DFT results

Cl-terminated Si(001)-(2×1), band of the antisymmetric Ge-H stretch of GeH3 bonded to Ge (2 modes per cell) at the reacting site after the step GeH4(g) + Cl* → GeH3* + HCl(g) (at a surface Ge atom next to Si), 2.4 nm² cell by rev-vdW-DF2 (remark: the product may have lower forms) -> mean length of the stretching bonds 1.534 Å